Computed values

formula; case; method; remark; reaction barrier referenced to the separately adsorbed reactants [eV]
the reaction Rh(hfac)(CO)2* + H* → Rh(CO)2* + Hhfac* on Rh(211); Hhfac: hexafluoroacetylacetone (enol), hfac: hexafluoroacetylacetonate; optB88-vdW//rev-vdW-DF2; "the same calculation in rev-vdW-DF2 missed its lab check; only an estimate, as no saddle converged"; 1.00
reaction CHCHCHC* + O* → CCHCHC* + OH* on the Ir(100) surface; -; rev-vdW-DF2; this method missed its lab check; 0.78